Calculated properties

[harmonic transition-state theory on RPBE//rev-vdW-DF2] surface reaction [Mo((CH3)3CN)(N(CH3)2)]_ad → [Mo(N(CH3)2)]_ad + [(CH3)3CN]_ad on the (321) facet of Mo (remark: a ligand is bound by another atom than usual): log10 of the forward rate coefficient in s⁻¹ at 200 °C = 6.8, log10 of the forward rate coefficient in s⁻¹ at 300 °C = 7.9, log10 of the forward rate coefficient in s⁻¹ at 400 °C = 8.7
[harmonic transition-state theory on r²SCAN+rVV10//rev-vdW-DF2] the reaction NH3* → NH2* + H* on Ru(0001) precovered with 1.3 dmbd per nm², 1.59 nm² cell, dmbd: 2,3-dimethylbutadiene (remark: the same calculation in rev-vdW-DF2 missed its lab check on clean surfaces' barriers): log10 of the forward rate coefficient in s⁻¹ at 200 °C = 2.1, log10 of the forward rate coefficient in s⁻¹ at 300 °C = 4.0, log10 of the forward rate coefficient in s⁻¹ at 400 °C = 5.3, common logarithm of the rate constant of the back reaction in s⁻¹ per site, at 300 °C and unit coverages = 1.5
[harmonic transition-state theory on rev-vdW-DF2] the reaction Si3H8* → SiH3SiH2* + SiH3* on Si-terminated C54-TiSi2(111) precovered with 8.8 Si per nm², 1.36 nm² cell (remark: this method missed its lab check on clean surfaces' barriers): log10 of the forward rate coefficient in s⁻¹ at 200 °C = 3.1, log10 of the forward rate coefficient in s⁻¹ at 300 °C = 4.7, log10 of the forward rate coefficient in s⁻¹ at 400 °C = 5.8, common logarithm of the rate constant of the back reaction in s⁻¹ per site, at 300 °C and unit coverages = -2.9, common logarithm of the reaction probability per molecule striking the surface from the gas at 300 °C = -7.7
[harmonic transition-state theory on r²SCAN+rVV10//rev-vdW-DF2] reaction C2* → 2 C* on Si-terminated MnP-type RhSi(011) (axes b < a < c) (remark: the same calculation in rev-vdW-DF2 missed its lab check on barriers; the surface itself rearranges): log10 of the forward rate coefficient in s⁻¹ at 200 °C = -18.8, log10 of the forward rate coefficient in s⁻¹ at 300 °C = -13.2, log10 of the forward rate coefficient in s⁻¹ at 400 °C = -9.3, common logarithm of the rate constant of the back reaction in s⁻¹ per site, at 300 °C and unit coverages = -0.8
[harmonic transition-state theory on rev-vdW-DF2] CH2C(ads) → CH2(ads) + C(ads) on Rh(111) (remark: this method missed its lab check on barriers): log10 of the forward rate coefficient in s⁻¹ at 200 °C = -2.9, log10 of the forward rate coefficient in s⁻¹ at 300 °C = -0.1, log10 of the forward rate coefficient in s⁻¹ at 400 °C = 1.9, common logarithm of the rate constant of the back reaction in s⁻¹ per site, at 300 °C and unit coverages = 3.0
[harmonic transition-state theory on RPBE//rev-vdW-DF2] dissociation of adsorbed HCN into CN* and H* on Si-terminated Mo5Si3(110) (remark: a much lower path may exist): log10 of the forward rate coefficient in s⁻¹ at 200 °C = 5.4, log10 of the forward rate coefficient in s⁻¹ at 300 °C = 6.8, log10 of the forward rate coefficient in s⁻¹ at 400 °C = 7.9, common logarithm of the rate constant of the back reaction in s⁻¹ per site, at 300 °C and unit coverages = 2.4, common logarithm of the reaction probability per molecule striking the surface from the gas at 300 °C = -2.9
[harmonic transition-state theory on r²SCAN+rVV10//rev-vdW-DF2] dissociation of adsorbed CH3CCHCCH2 into CH3CCHCCH* and H* on Si-terminated NiSi2(111) (remark: the same calculation in rev-vdW-DF2 missed its lab check on barriers): log10 of the forward rate coefficient in s⁻¹ at 200 °C = -0.6, log10 of the forward rate coefficient in s⁻¹ at 300 °C = 1.8, log10 of the forward rate coefficient in s⁻¹ at 400 °C = 3.6, common logarithm of the rate constant of the back reaction in s⁻¹ per site, at 300 °C and unit coverages = 5.3
[harmonic transition-state theory on RPBE//rev-vdW-DF2] bond scission of adsorbed CH2CH that gives CH2C* and H* on iridium (211): log10 of the forward rate coefficient in s⁻¹ at 200 °C = 6.5, log10 of the forward rate coefficient in s⁻¹ at 300 °C = 7.6, log10 of the forward rate coefficient in s⁻¹ at 400 °C = 8.4, common logarithm of the rate constant of the back reaction in s⁻¹ per site, at 300 °C and unit coverages = 6.1
[harmonic transition-state theory on optB88-vdW//rev-vdW-DF2] the reaction AlI2* → AlI* + I* on Al-terminated Al3Ta(110) (remark: the same calculation in rev-vdW-DF2 missed its lab check on barriers): log10 of the forward rate coefficient in s⁻¹ at 200 °C = 8.9, log10 of the forward rate coefficient in s⁻¹ at 300 °C = 9.5, log10 of the forward rate coefficient in s⁻¹ at 400 °C = 9.9
[harmonic transition-state theory on RPBE//rev-vdW-DF2] dissociation of adsorbed TiCl2 into TiCl* and Cl* on Al-terminated Al3Ti(110): log10 of the forward rate coefficient in s⁻¹ at 200 °C = 5.9, log10 of the forward rate coefficient in s⁻¹ at 300 °C = 7.2, log10 of the forward rate coefficient in s⁻¹ at 400 °C = 8.0, common logarithm of the rate constant of the back reaction in s⁻¹ per site, at 300 °C and unit coverages = 10.4
[harmonic transition-state theory on optB88-vdW//rev-vdW-DF2] surface decomposition of CH3CCHC(CH3)O* to CH3CCHCCH3* + O* on the Al termination of θ-CuAl2(001) (remark: the same calculation in rev-vdW-DF2 missed its lab check on barriers): log10 of the forward rate coefficient in s⁻¹ at 200 °C = 11.7, log10 of the forward rate coefficient in s⁻¹ at 300 °C = 12.0, log10 of the forward rate coefficient in s⁻¹ at 400 °C = 12.2, common logarithm of the rate constant of the back reaction in s⁻¹ per site, at 300 °C and unit coverages = -1.1
[harmonic transition-state theory on optB88-vdW//rev-vdW-DF2] reaction SiHOCH(CH2N(CH3)2)(CH3)* → dmap* + SiH* on Ni/Si-terminated NiSi(010) (axes b < a < c), dmap: 1-dimethylamino-2-propoxide (remark: the same calculation in rev-vdW-DF2 missed its lab check on barriers): log10 of the forward rate coefficient in s⁻¹ at 200 °C = 11.4, log10 of the forward rate coefficient in s⁻¹ at 300 °C = 11.6, log10 of the forward rate coefficient in s⁻¹ at 400 °C = 11.7, common logarithm of the rate constant of the back reaction in s⁻¹ per site, at 300 °C and unit coverages = 7.9